DFT results

| compound | space group | functional | remark | E_f [eV/atom] |
|---|---|---|---|---|
| tetragonal WNi2 | I4/mmm, #139 | MS-PBEl | - | -0.01 |
| trigonal Hg3Zn5S5Se3 | P3m1, #156 | DFT-LDA | doubtful: it includes the strain energy of another functional's geometry | -0.55 |
| monoclinic RuTa3 | P2_1/m, #11 | PET-OMat-S (machine-learned potential) | - | -0.20 |
| monoclinic Sr2CaIn2As4 | C2/m, #12 | r2SCAN meta-GGA | - | -0.99 |
| trigonal CaSrZn2Sn2 | P-3m1, #164 | r2SCAN meta-GGA | - | -0.60 |
| orthorhombic Cu2ZnGaTe4 | Aem2, #39 | MACE-MPA-0 (machine-learned potential) | - | -0.29 |
| orthorhombic CoNi5 | Amm2, #38 | PET-OMat-S (machine-learned potential) | - | 0.01 |
| hexagonal Ti5Sn3 | P6_3/mcm, #193 | SevenNet-0 (machine-learned potential) | - | -0.39 |
| orthorhombic IrCu2Al4 | Cmmm, #65 | RPA@r2SCAN | - | -0.49 |
| orthorhombic Sn2Hg3Se2Te3 | Imm2, #44 | PET-OMAD-S (machine-learned potential) | - | -0.20 |
| rhombohedral HoInSe2 | R-3m, #166 | PET-OMat-S (machine-learned potential) | - | -1.30 |
| orthorhombic Co7Pt | Fmm2, #42 | PET-OMat-S (machine-learned potential) | - | -0.03 |
| Cu4AgAl5 | P4/mmm | PET-OMat-S (machine-learned potential) | - | -0.14 |
| SnTiO3 | R-3c | HSE06 hybrid DFT | - | -2.26 |
| TiCu3Al2 | P63/mmc | GAM | - | -0.16 |
| tetragonal AgSn | P4mm, #99 | PBEsol+D3(BJ) | doubtful: it includes the strain energy of another functional's geometry | 0.02 |